Formula & Symmetry & System & Method & Remark & Eb to the dislocation (Eb > 0 attractive), EF at midgap, q_core = +2, q_bulk = +1 [eV] & Eb to the dislocation (q = +2, Eb > 0 attractive) [eV] & Eb to the dislocation (q = +1, Eb > 0 attractive) [eV] & Eb to the dislocation (q = 0, Eb > 0 attractive) [eV] \\
\hline
SiC & F-43m & W_Si at the Si core of the Lomer edge dislocation, Burgers vector 1/2⟨110⟩, line along ⟨110⟩, glide plane (001), core structure: 5/7 ring, one defect per 12.3 Å of line & HSE06 on r2SCAN geometries & the same calculation in r2SCAN missed its lab check in Si; the crystal between the cell's cores is strongly sheared & 1.38 & 1.40 & 1.37 & 1.54 \\